First-principles data

LiGaGeO4 (I-4) was studied in HSE06 (remark: doubtful), where its hole effective mass (harmonic mean over directions) equals 4.938 m_0.

Within mTASK, C$_2$H$_6$Zn (P2$_1$/c) (under 2 GPa) (remark: doubtful) is found to have a hole effective mass (harmonic mean over directions) of 2.180 m_0.

Within PBEsol, Pb$_2$HgS$_2$Cl$_2$ (C2/m) (remark: doubtful) is found to have a hole effective mass (harmonic mean over directions) of 2.136 m_0.

Pb2FeH6 (Fm-3m) was studied in SCAN, where its hole effective mass (harmonic mean over directions) equals 0.831 m_0 and its median energy of optical transitions equals 4.987 eV.